monoclinic K₃Tb₂TmSe₆ in #12 was studied in r2SCAN+rVV10 (remark: 4f levels left out), where its E above hull equals 1 meV per atom and its theoretical density equals 5.27 g/cm3. orthorhombic Sr₃Ag₄In₄ in #71 was studied in r2SCAN, where its bandwidth of hyperbolic dispersion equals 0.00 eV and its average interband ε₂ between 800 and 2500 nm equals 33.